DFT results

gadolinium and scandium co-doped monoclinic Hf0.5Zr0.5O2 (P21/c) on 6.25% and 6.25% of cation sites respectively, with 3.12% of O sites vacant for charge compensation, no applied stress, one SQS realization with cell contents Hf14Zr14Gd2Sc2O62; DFT (LDA) (remark: not checked against measurements; the polar phase is strongly distorted); energy relative to the polar o-phase (Pca2_1) -13.5 meV per formula unit
ZrO2:Al,Y (antipolar Pbca, Al = 6.25% of cations, Y = 6.25% of cations, compensating V_O = 3.12% of O sites), no applied stress, one SQS realization with cell contents Zr28Al2Y2O62; DFT (r2SCAN) (remark: not checked against measurements); shortest pseudocubic lattice parameter 5.068 angstrom; intermediate pseudocubic lattice constant 5.098 angstrom; largest pseudocubic lattice parameter 5.235 angstrom
tetragonal (P42/nmc) HfO2 with Mg on 3.12% of the cation sites and compensating vacancies on 1.56% of the O sites, clamped to the polar phase's (001) plane at -3% biaxial strain, in its own lowest orientation, one quasi-random Hf31MgO63 cell; r2SCAN+rVV10 (remark: not checked against measurements; the tetragonal cell is distorted, and is tetragonal only on average); one third of the trace of the optical dielectric tensor 4.68
elementary step CNH* → NH* + C* on the Mo/N termination of β-Mo2N(001); harmonic transition-state theory on rev-vdW-DF2 (remark: this method missed its lab check on barriers; the program warned about an electronic state; the saddle has no imaginary mode on a rigid slab); decadic logarithm of the forward rate coefficient in s⁻¹ at 200 °C -1.8; decadic logarithm of the forward rate coefficient in s⁻¹ at 300 °C 0.8; decadic logarithm of the forward rate coefficient in s⁻¹ at 400 °C 2.6
amorphous WO3 with 4.1 OH/nm² (model of the native oxide on W), reaction EtOH → OEt* + H* (by O-H scission; EtOH = ethanol), 1.46 nm² supercell, gas pressure 10 Pa; transition-state theory on rev-vdW-DF2//r2SCAN+rVV10 (remark: this method missed its lab check on sticking probabilities; one patch of a glass that a learned potential made; the product can fall back, so it assumes a further step that takes 1 s; with estimated vibrations); common logarithm of the net per-site reaction rate in s⁻¹ at 150 °C, competition from other reactions ignored -6.2; common logarithm of the net per-site reaction rate in s⁻¹ at 250 °C, competition from other reactions ignored -7.6; common logarithm of the net per-site reaction rate in s⁻¹ at 350 °C, competition from other reactions ignored -8.5; common logarithm of the net per-site reaction rate in s⁻¹ at 450 °C, competition from other reactions ignored -9.2
non-crystalline Al2O3 on (001)-oriented In2O3 in the bixbyite structure, O atom (bonded to 1 H at 0.96 Å and 2 Al at 1.81 to 1.87 Å; bonded to the added H; 3.6 Å into the amorphous Al2O3 from the interface) at interstitial H (charge +1; 4.2 Å into the amorphous Al2O3 from the interface) in a stack; HSE06 ΔSCF (remark: atoms' shifts narrowly missed their lab check; one small model of the interface; includes a wider rearrangement of the stack; includes this model's interface dipole); core-level O 1s binding-energy shift (relative to the mean line inside the bixbyite In2O3 without the defect) 3.09 eV
dissociative electron ionisation of isolated W(CO)2(N2) (products: W(CO)2, N2⁺, 2 e⁻); PBE0-D3(BJ)//ωB97X-D3(BJ) (remark: not checked against measurements); thermodynamic threshold energy at 0 K 17.25 eV
amorphous Ga-Zn-O with Ga:Zn = 2:1, Ga atom (neighbours O at 1.83, 1.91, 1.92, 1.99 and 2.16 Å; nearest metal Ga at 2.84 Å; 4.91 Å from the defect) at an O vacancy (charge +1; the missing O was bonded to 2 Ga and 1 Zn; nearest metals Ga at 1.4 Å, Ga at 1.8 Å, Zn at 2.6 Å, Ga at 3.5 Å and Zn at 3.6 Å); DFT (r2SCAN) (remark: not checked against measurements; a learned potential made the glass; this method's Ga and In couplings were 30 to 70% too small in two measured radicals; the isotropic part lacks core polarization; this form is never the stable one in HSE06); isotropic hyperfine parameter for ⁶⁹Ga 14.2 MHz; principal value of A(⁶⁹Ga) with the smallest magnitude 13.1 MHz; principal value of A(⁶⁹Ga) with the second-largest magnitude 13.5 MHz; principal ⁶⁹Ga HFCC (largest in magnitude) 16.0 MHz